Computed values

Calculations on the 193Ir Mössbauer spectrum of rhombohedral La₈Ir₃PtTe₄ (space group R-3m, #166) with r²SCAN+rVV10 yield a δ(Ir) relative to metallic Ir of 3.67 mm/s.